First-principles data

| Formula | System | Method | Largest Cl-Ge-S angle [degrees] |
|---|---|---|---|
| gaseous GeCl3(StBu)⁻ | doublet, anion of: (tert-butanethiolato)trichlorogermane | ωB97X-D3(BJ) | 107 |